Calculated properties

Q: What does r2SCAN+rVV10 with HSE06 band edges give for a lithium-for-cadmium substitution in wurtzite CdS (Δμ at the growth limit of lowest defect ΔHf) (remark: further charges may be stable)?
A: The formation energy with the Fermi level at midgap is 0.39 eV.